crystal  case  theory  remark  quadrupole coupling C_Q of ¹⁷O [MHz]  field-gradient asymmetry η
amorphous InGaZnO4 of low density (5.53 g/cm³)  O atom (bonded to 2 Ga and 1 Zn; 3.81 Å from the defect) at an O vacancy (charge +2; the missing O was bonded to 1 Ga and 2 Zn; nearest metals Zn at 2.2 Å, Ga at 2.3 Å, Zn at 2.5 Å, Zn at 3.1 Å and Ga at 3.7 Å)  r2SCAN  such values missed their lab check; a learned potential made the glass  5.04  0.48